Simulation summary

TiNiB (Cmcm) by r2SCAN+rVV10 => mean atomic volume 10 Å3/atom
LiHfPtGa (F4̄3m) by PET-OMAD-S (machine-learned potential) => E_f -0.8 eV/atom
V₂B₃ (Cmcm), +3% [100] uniaxial strain by GGA-PBEsol => DOS near EF (about ±0.2 eV) 0.406 states/eV per atom, energy relative to the unstrained structure 10.16 meV atom⁻¹, axial stress under uniaxial loading (tensile positive) 13.02 GPa
LiIBr₂ (P6₃/mmc) by HSE06 hybrid DFT => E_f -0.9 eV/atom
CB₄Cl₆O (R3m), at 1.5 GPa by r2SCAN+D3(BJ) => minimum optical phonon frequency ω_min at the Γ point (imaginary modes negative) 40.01 cm⁻¹
CaPbSe2 (R-3m) by HSE06 hybrid DFT => mean atomic volume 28 Å3/atom
Pr₂Zn₂Al₄SiGe (Amm2) by GGA-PBEsol => mean atomic volume 18 Å3/atom
KLaIn2Br6 (R3), on the lattice of KYIn2Br6 by r2SCAN meta-GGA => mean distance to the closest neighbouring atom 3.018 angstrom, average distance from the La site to its 6 nearest neighbors 2.939 angstrom